First-principles data

crystal	space group	system	functional	remark	result	experiment
Sn8SSe4Te3	Pm	-	r2SCAN+rVV10	-	mean atomic volume 29 Å3/atom	-
NiO	Cmcm	-	PBEsol	-	net spin moment 0.0 μB per atom	-
I2InP2V	P-6m2	under biaxial strain of -0.5% in the (0001) plane	PBE+D3(BJ)	-	D(E) averaged from about 0.2 eV below to about 0.2 eV above EF 0.452 states/eV per atom; total energy per atom referenced to zero strain 0.549 meV/atom; mean in-plane stress (negative in compression) -0.653 GPa	-
Te2Nb2O9	Fdd2	-	HSE06	-	calculated energy band gap 4.1 eV	-
B6La	Pm-3m	-	LDA	-	formation energy from the elements -0.5 eV/atom	formation enthalpy -400 kJ/mol (cubic hexaboride)
ZnSiN2	P3m1	-	mBJ	-	electron effective mass 0.30 m₀	-
Al2Cu6Nb3Ti	P-3m1	-	PBEsol	-	calculated energy band gap 0.0 eV	-
PtSi4Ti3	Pm	under biaxial strain of +2% in the (001) plane	LDA	-	D(E) averaged from about 0.2 eV below to about 0.2 eV above EF 0.685 states/eV per atom	-
RuTi	Pm-3m	in the unit cell of HfRu	r2SCAN	-	mean NN distance 2.793 Å; average distance from the Ti site to its 8 nearest neighbors 2.793 Å	-
Zr3Bi	P63/mmc	-	r2SCAN	-	crystallographic density Dx 8.721 g/cc; mean NN distance 3.134 Å; lattice parameter a 6.345 Å; c-axis lattice parameter 5.272 Å; average distance from the Zr site to its 12 nearest neighbors 3.188 Å	-
AlH3	R-3c	at 1.5 GPa	r2SCAN	without LO-TO splitting	highest optical phonon frequency at Γ 2083 1/cm	-
ordered Sn0.1Si0.4Ge0.5	I-4m2	-1% [110] uniaxial strain	GFN1-xTB (tight binding)	-	mean atomic volume 24 Å3/atom	-
ordered CsBr0.5I0.5	P4/mmm	(001) plane strained biaxially by -1.5%, remaining dimensions unchanged	PBE	-	static εr 9	-
ordered Sn0.625Ge0.375O	Cm	-	LDA	doubtful: it includes the strain energy of another functional's geometry	formation energy from the elements -1.4 eV/atom	-
CdMnSeTe	R-3m	-	PET-OMat-S (machine-learned potential)	doubtful: it relaxed to a cell whose proportions differ from the given one's by over 8%; without LO-TO splitting	highest optical phonon frequency at Γ 167 1/cm	-
Cl2KPPb2	P-6m2	under 4 GPa pressure	PBE+D3(BJ)	without LO-TO splitting	highest optical phonon frequency at Γ 265 1/cm	-